1. monoclinic HfO₂, Co_Hf center, charge -2, 3 unpaired electrons: hybrid DFT (HSE06) distance from Co to O (the nearest O) 2.05 Å, stretching force constant between Co and O (the nearest O) 2.7 eV/Å², distance from Co to O (the 2nd nearest O) 2.08 Å, stretching force constant between Co and O (the 2nd nearest O) 2.3 eV/Å², distance from Co to O (the 3rd nearest O) 2.15 Å, stretching force constant between Co and O (the 3rd nearest O) 1.0 eV/Å²